First-principles data

CHC(C)CH* on Mo(111) by rev-vdW-DF2 => minimum adsorbate–surface C–Mo distance 2.05 Å, longest C-C bond length in the adsorbate 1.48 Å, d_C–H of the adsorbed species 1.10 Å
melt-quenched amorphous InGaZnO₄ (quench rate 270 K/ps), O atom (bonded to 1 In and 2 Ga; 3.11 Å from the defect) at interstitial H (charge -1; as a hydroxyl; nearest metals Ga at 2.5 Å, Ga at 2.6 Å, Zn at 2.6 Å, In at 2.7 Å and Ga at 2.8 Å) by LAK on r²SCAN geometries (remark: such values missed their lab check; a learned potential made the glass; it may ionize in a larger cell; metals trap two of the electrons, and in HSE06 such forms are almost never as stable as charge +1; includes a lasting rearrangement of the glass) => ¹⁷O QCC (C_Q) 4.22 MHz
CdMe2 adsorbed on bare Cu(111), coverage 1.14 per nm², intact by r²SCAN+rVV10 (remark: this method missed its lab check; at best metastable, as a reacted form is lower in r2SCAN+rVV10) => adsorbate binding energy Eb (more negative = stronger binding) -0.89 eV
gas-phase dissociative ionization e⁻ + Si(OMe)2(OiPr) → Si(OMe)2⁺ + OiPr + 2 e⁻ by r²SCAN-D4//ωB97X-D3(BJ) (remark: not checked against measurements) => thermodynamic energy threshold E_thr at 0 K 11.25 eV
Pd₂Al₃ in P-3m1, vacancy on the palladium sublattice by RPBE + transition-state theory with r²SCAN vibrations (remark: the same calculation in r2SCAN missed its lab check on diffusion in compounds) => lg D of the defect itself, ⊥ c, 300 °C, D in cm² s⁻¹ -17.4
unmodified Cu₂O (111) surface, ordered monolayer of the phosphonic acid C18H39O3P (R-PO(OH)2 → RPO3H* + H*, R = octadecyl, H* on a surface anion) by rev-vdW-DF2 (remark: this kind of calculation missed its lab check; a non-stoichiometric surface may be more stable; at one density or more, not every molecule is bonded to the surface; at one density or more, protons moved, so the layer isn't quite the equation's product; at one density or more, includes a rearrangement of the surface) => optimal packing density in terms of energy per molecule, comparing 3.23 and 4.84 3.23 molecules/nm²
amorphous GaZnO_x (Ga/Zn = 1/1), Ga atom (neighbours O at 1.83, 1.84, 1.84 and 1.92 Å; nearest metal Zn at 2.74 Å), defect-free, quenched sample 2 by LAK ΔSCF on r²SCAN geometries (remark: not checked against measurements; a learned potential made the glass) => Ga 2p core-level binding energy shift relative to the Ga average in the defect-free film 0.04 eV
coincidence interface of Ir(111) with β-Si3N4(0001), matched at 25:3 surface cells, rotated by 30°, Si3N4 strained by 3.2% and 3.2% by PBEsol (remark: the same calculation in r2SCAN missed its lab check; an idealized interface) => work of adhesion (W_adh) 2.52 J/m2
SiCl₃N(C(CH₃)(NCH₃))(CH₃)* → SiCl₂N(C(CH₃)(NCH₃))(CH₃)* + Cl* on Si-terminated RhSi(011) (MnP-type, b < a < c) by harmonic transition-state theory on rev-vdW-DF2 (remark: this method missed its lab check on barriers; the saddle is mainly another motion than the bond's breaking) => common logarithm of the rate constant of the back reaction in s⁻¹ per site, at 300 °C and unit coverages -6.9, log10 of the fraction of gas-phase collisions with the surface that lead to reaction at 300 °C -0.4
HBr on an amorphous HfO₂ film surface with [OH] = 6.7 nm⁻², coverage 0.84 per nm², intact by r²SCAN+rVV10 (remark: one small patch, and a learned potential made the glass; at best metastable, as a reacted form is lower in r2SCAN+rVV10) => net atoms-in-molecules (Bader) charge on the adsorbate 0.01 e, vacuum energy level shift on adsorption -0.14 eV
amorphous In-Zn oxide (In:Zn = 1:3), In atom (bonded to 6 O at 2.16 to 2.34 Å), defect-free, quenched sample 4 by r²SCAN with semicore states (remark: such values missed their lab check, which had only other elements; a learned potential made the glass) => nuclear quadrupole interaction constant C_Q(¹¹⁵In) 131 MHz
gas-phase reaction Pt(CH3)2(cod) → Pt(CH3)2 + cod, cod: 1,5-cyclooctadiene by a collision-limit estimate on CCSD(T)//PBE0-D3(BJ) with Lindemann falloff (remark: not checked against measurements) => log10 of the upper limit to the rate constant in s⁻¹ at 300 °C in 100 Pa of N₂ -0.9
bare Si(100) p(2x2) slab with tilted dimers, one impact of a neutral 25 eV Ar atom, incident along the normal, on a line that passes 1.31 Å from Si 0.7 Å below the top and 0.90 Å from Si 1.4 Å below the top, slab at 0 K, depths below the host's highest atom, negative above it by r²SCAN molecular dynamics (remark: one trajectory, not a mean) => increase in potential energy at t = 37.3 fs 9.36 eV, increase in potential energy at t = 63.4 fs 12.55 eV, increase in potential energy at t = 135 fs 18.04 eV, increase in potential energy at t = 219 fs 13.92 eV, increase in potential energy at t = 303 fs 11.46 eV, increase in potential energy at t = 351 fs 12.38 eV
amorphous Si₃N₄ surface with 4.3 NH₂ nm⁻² and 4.3 NH nm⁻², HfCl4 adsorbed on a full inhibitor layer of butylamine (bound by BuNH2 → C4H11N*; 1.7 per nm²), 1.16 nm² cell by transition-state theory on r²SCAN+rVV10 (remark: not checked against measurements; one patch of a glass that a learned potential made; the slab has a lower form; with estimated vibrations) => kB T² d ln k_des/dT for molecular desorption at 250 °C 2.37 eV, log10 of the frequency factor for molecular desorption in s⁻¹ at 250 °C 18.8, log10 of the molecular desorption rate constant in s⁻¹ at 150 °C -9.5, log10 of the molecular desorption rate constant in s⁻¹ at 250 °C -4.1, log10 of the molecular desorption rate constant in s⁻¹ at 350 °C -0.4
clean (0001) face of Al₂O₃ in the alpha phase, surface Al atom (bonded to H and 3 O; 0.5 Å above the adsorbate-free surface's top heavy atom) beside reacted SiH3(NiPr2) (split into C6H16NSi (on Al and O) and H (on Al)), coverage 0.73 per nm² by r²SCAN ΔSCF on r²SCAN+rVV10 geometries (remark: its lab check passed, but had no case like this; other products may be lower) => Al 2p3/2 relative binding energy (substrate line set to zero) -1.25 eV, initial-state Al 2p3/2 chemical shift referenced to the substrate signal -1.50 eV, Al 2p3/2 final-state shift vs. the substrate line 0.25 eV
an isolated pair of neutral Li and Pd atoms, lowest electronic state found, the interaction energy over the bare nuclei's repulsion by scalar-relativistic r²SCAN (remark: not checked against measurements) => screening function of the repulsive pair potential at 0.35 Å 0.144, screening function of the repulsive pair potential at 0.4 Å 0.115, screening function of the repulsive pair potential at 0.45 Å 0.0928, screening function of the repulsive pair potential at 0.5 Å 0.0755, screening function of the repulsive pair potential at 0.6 Å 0.0515, screening function of the repulsive pair potential at 0.7 Å 0.0359
bare Pt(111), one impact of a neutral 4 eV Xe atom, incident at 45° from the normal, on a line that passes 1.63 Å from Pt at the top and 1.95 Å from Pt at the top, slab at 0 K, depths below the host's highest atom, negative above it by r²SCAN molecular dynamics (remark: one trajectory, not a mean) => instantaneous separation r between the projectile and its nearest neighbour at 159.9 fs 2.45 Å, instantaneous separation r between the projectile and its nearest neighbour at 171.9 fs 2.46 Å, instantaneous separation r between the projectile and its nearest neighbour at 243.9 fs 2.82 Å, instantaneous separation r between the projectile and its nearest neighbour at 315.9 fs 3.32 Å, instantaneous separation r between the projectile and its nearest neighbour at 387.9 fs 4.23 Å, instantaneous separation r between the projectile and its nearest neighbour at 459.9 fs 4.78 Å
the gas-phase reaction SiH3(NHEt) → SiH3(NH2) + C2H4 by PBE0-D3(BJ) (remark: not checked against measurements) => enthalpy of activation, ΔH‡, at T = 298 K for one step 288.2 kJ/mol, single-step entropy of the transition state relative to the reactants at 298 K and 1 bar -4 J/(mol K)
dissociative electron ionisation of an isolated TeBr₄ molecule giving neutral TeBr₃, Br⁺ and 2 outgoing electrons by CCSD(T)//ωB97X-D3(BJ) (remark: not checked against measurements) => thermodynamic energy threshold E_thr at 0 K 13.48 eV
AlAs in F-43m, shear displacement of 1/6[11-2] across the (111) slip plane, in the glide set, under 3% compressive strain along the plane's normal, counting the work against that constant stress by LDA on r²SCAN geometries (remark: not checked against measurements) => unstable SFE with out-of-plane relaxation only 1464 mJ/m², γ-surface energy at the full slip vector, atoms relaxed only perpendicular to the slip plane 30.8 mJ/m²
polar Pca2₁ HfO₂ containing Al on 18.8% of cation sites together with compensating O-site vacancies on 4.69% of O sites, stress-free, one quasi-random Hf26Al6O61 cell by r²SCAN+rVV10 (remark: not checked against measurements; the polar phase is strongly distorted) => lattice constant a 5.203 Å, b-axis lattice parameter 4.953 Å, unit-cell edge c 5.017 Å
zincblende GaP in F-43m, gallium–phosphorus divacancy (V_Ga–V_P), charge -1, spin 1/2, about Cs symmetry, nucleus: P with 4 Ga at 2.36 to 2.37 Å, 5.84 Å from the atom with the most spin, mean of 2 alike by r²SCAN on HSE06 geometries (remark: this charge is never the stable one; the isotropic part lacks core polarization) => A_iso(³¹P) 24.9 MHz, axial hyperfine parameter b of phosphorus-31 (with A∥ = a + 2b) 2.92 MHz
free-standing (011) slab of polar orthorhombic (Pca21) Hf₀.₅Zr₀.₅O₂ with 8 cation layers, polar axis c, Hf and Zr in alternate planes, with 1 H2O taken up on each face per 37 Å² cell by r²SCAN+rVV10 (remark: not checked against measurements; it may have no barrier to the lower form; sensitive to the arrangement of H; only metastable) => vacuum level (VL) offset of the +P face with respect to the −P face -2.01 eV
surface reaction C₂H₂_ads → CHC_ads + H_ads on single-crystal Ru(0001) by harmonic transition-state theory on r²SCAN+rVV10//rev-vdW-DF2 (remark: the same calculation in rev-vdW-DF2 missed its lab check on barriers) => log10 of the rate constant of the forward reaction in s⁻¹ at 200 °C 7.6, log10 of the rate constant of the forward reaction in s⁻¹ at 300 °C 8.6, log10 of the rate constant of the forward reaction in s⁻¹ at 400 °C 9.4, common logarithm of the rate constant of the back reaction in s⁻¹ per site, at 300 °C and unit coverages 6.4, log10 of the fraction of gas-phase collisions with the surface that lead to reaction at 300 °C 0.0
amorphous indium gallium zinc oxide with an atomic ratio of In:Ga:Zn = 2:3:1, O atom (bonded to 1 In and 2 Ga at 1.85 to 2.14 Å) (the higher in coupling of 2 such), defect-free, quenched sample 2 by LAK on r²SCAN geometries (remark: such values missed their lab check; a learned potential made the glass) => ¹⁷O QCC (C_Q) 5.59 MHz
4H-SiC in P63mc, interstitial F, 4H polytype, charge +1, Cs symmetry by RPBE at r²SCAN's lattice => F–C bond length at the defect 1.501 Å
gas-phase dissociative ionization e⁻ + AlH(NMe2) → AlH⁺ + NMe2 + 2 e⁻ by B2GP-PLYP-D3(BJ)//ωB97X-D3(BJ) (remark: not checked against measurements) => thermodynamic energy threshold E_thr at 0 K 10.66 eV
interstitial C near SiO₂ on the (0001) and (000-1) faces of 4H-SiC, 2.1 Å into the amorphous SiO2 from interface 1, the Si face, (0001), of 4H-SiC against SiO2, bonded to 1 O at charge +2, bonded to 1 H + 1 O + 1 Si at charge -1, Fermi level at the VBM of 4H-SiC, against graphite by r2SCAN (remark: one site in one model; the defect moves or rebonds away from this site; its depth differs with its charge; not checked against measurements) => formation energy (q = +2) 1.60 eV
gaseous WCl4(OH), name: tetrachloro(hydroxo)tungsten by B2GP-PLYP-D3(BJ)//ωB97X-D3(BJ) (remark: not checked against measurements) => vertical IP 8.42 eV, adiabatic ionization potential 8.16 eV, vertical electron affinity (VEA) 2.74 eV, EA_ad 3.03 eV, negative-ion vertical detachment energy 3.30 eV
clean RuAl(110) slab, C atom (in C8H12Pt; bonded to H and 2 C, and to Ru of the surface; C-C 1.46 to 1.47 Å, C-surface Ru 2.33 Å) of reacted Pt(MeCp)Me3 (split into C8H12Pt (on Al and Ru), CH3 (on Al and Ru) and H (on Ru)), coverage 1.00 per nm² by RPBE ΔSCF on r²SCAN+rVV10 geometries (remark: not checked against measurements; other products may be lower) => core-level C 1s binding-energy shift (relative to C bonded to H, 2 C and Pt in gaseous Pt(MeCp)Me3, 1.41, 1.43 and 2.33 Å from its heavy neighbours, after adding the adsorbate-free surface's work function) -1.90 eV
wurtzite InN in P63mc, As on In's site, charge +2, no free-carrier scattering, 1e20 defects/cm³, averaged over directions by PBEsol (partly with r²SCAN force constants) + T-matrix and Boltzmann transport (remark: the same calculation in r2SCAN missed its lab check on dopants that give free carriers; the defect's scattering is probably a little low; the host's gap nearly or wholly closes in this functional) => lattice thermal conductivity at 300 K with a boundary scattering length of 20 nm 9.23 W/m·K, lattice thermal conductivity at 300 K with a boundary scattering length of 100 nm 20.0 W/m·K, lattice thermal conductivity at 300 K with a boundary scattering length of 1000 nm 38.4 W/m·K
Ga₂O₃ in the amorphous state, O atom (bonded to 3 Ga at 1.87 to 1.90 Å), defect-free, quenched sample 2 by LAK on r²SCAN geometries (remark: such values missed their lab check; a learned potential made the glass) => ¹⁷O QCC (C_Q) 5.23 MHz